* Hf3P4 (No. 220): DFT-r2SCAN total magnetic moment per atom 0.00 Bohr magnetons per atom
* In2Hf2(Se2)(P2Se6)Se4 (No. 2): DFT-r2SCAN total magnetic moment per atom 0.00 Bohr magnetons per atom
* Ti5Sn (No. 164): DFT (LDA) total magnetic moment per atom 0.00 Bohr magnetons per atom
* Pd3Te2 (No. 230): DFT-r2SCAN total magnetic moment per atom 0.00 Bohr magnetons per atom
* VCoP2 (P-3m1): DFT-r2SCAN total magnetic moment per atom 0.00 Bohr magnetons per atom
* KTa50Te10 (No. 87): DFT-r2SCAN total magnetic moment per atom 0.00 Bohr magnetons per atom
* niobium oxyphosphate (No. 62): DFT-r2SCAN total magnetic moment per atom 0.00 Bohr magnetons per atom
* AgCuO2 (No. 12): DFT-HSE06 total magnetic moment per atom 0.00 Bohr magnetons per atom
* YIn3O6 (No. 26): DFT-r2SCAN total magnetic moment per atom 0.00 Bohr magnetons per atom
* Fe2HfSi (No. 225): DFT-r2SCAN total magnetic moment per atom 0.00 Bohr magnetons per atom
* BiRuO4 (Fdd2): DFT-r2SCAN total magnetic moment per atom 0.00 Bohr magnetons per atom
* NbPdS3 (P21/m): r2SCAN+rVV10 total magnetic moment per atom 0.00 Bohr magnetons per atom
* Fe6GaAl5 (No. 65): DFT-r2SCAN total magnetic moment per atom 0.00 Bohr magnetons per atom
* LiCo2MoN4 (I-42m): DFT-r2SCAN total magnetic moment per atom 0.00 Bohr magnetons per atom
* LuYVMnC3 (Cm): DFT-r2SCAN total magnetic moment per atom 0.00 Bohr magnetons per atom
* CrWN2 (No. 166): DFT-r2SCAN total magnetic moment per atom 0.07 Bohr magnetons per atom